Computed values

InGaZnO4 in P2/m, interstitial F, Ga and Zn ordered in rows, charge +2, spin 3/2, about Cs symmetry, nucleus: In with 6 O at 2.14 to 2.25 Å, 6.61 Å from the atom with the most spin, mean of 2 alike; HSE06 (remark: the isotropic part lacks core polarization); ¹¹⁵In hyperfine A-tensor eigenvalue with the smallest absolute value -4.11 MHz; intermediate-magnitude principal value of the ¹¹⁵In hyperfine tensor -4.30 MHz; ¹¹⁵In HFC tensor principal value of greatest magnitude -4.31 MHz
bixbyite In2O3 in Ia-3, interstitial N, charge 0, spin 1/2, about C1 symmetry, nucleus: In with 5 O at 2.11 to 2.21 Å and 1 N at 2.40 Å, 2.4 Å from the atom with the most spin; HSE06 (remark: the isotropic part lacks core polarization); ¹¹⁵In hyperfine A-tensor eigenvalue with the smallest absolute value 177 MHz; intermediate-magnitude principal value of the ¹¹⁵In hyperfine tensor 178 MHz; ¹¹⁵In HFC tensor principal value of greatest magnitude 237 MHz